Computed values

Compound, Space group, Case, Theory, Remark, Principal ²⁹Si hyperfine value (smallest in size) [MHz], Principal ²⁹Si hyperfine value (middle in size) [MHz], Principal ²⁹Si hyperfine value (largest in size) [MHz]
Si-I, -, "H–C complex (H_i–C_i), charge 0, spin 1/2, about C1 symmetry, nucleus: Si with 1 C at 1.89 Å and 3 Si at 2.32 to 2.43 Å, 3.15 Å from the atom with the most spin", HSE06, the isotropic part lacks core polarization, -51.0, -51.8, -56.2
4H-SiC, P63mc, "B on C's site, 4H polytype, charge 0, spin 1/2, on the quasi-cubic site of C, about C1 symmetry, nucleus: Si with 3 C at 1.87 to 1.90 Å and 1 B at 1.99 Å, 1.99 Å from the atom with the most spin", HSE06, the isotropic part lacks core polarization, -4.18, -6.10, -65.7